Calculated properties

crystal & case & method & remark & result \\
\hline
aqueous half-reaction [Co(C2H3N3)(H2O)5]³⁺ + e⁻ ⇌ [Co(C2H3N3)(H2O)5]²⁺ & ligand, in any protonation state: 1,2,4-triazole & r²SCAN-D4/SMD//B3LYP-D4 with no outer waters and a literature proton hydration energy & the same calculation in ωB97M-V/SMD missed its lab check; the method's mean absolute error on like measurements is 0.26 V & standard reduction potential vs SHE 1.72 V \\
bare Ru(0001) & C atom (bonded to N and 3 C) of intact adsorbed tBuNH2, coverage 0.99 per nm² & RPBE ΔSCF on r²SCAN+rVV10 geometries & not checked against measurements & core-level C 1s binding-energy shift (relative to C bonded to N and 3 C in gaseous tBuNH2, after adding the adsorbate-free surface's work function) -0.19 eV \\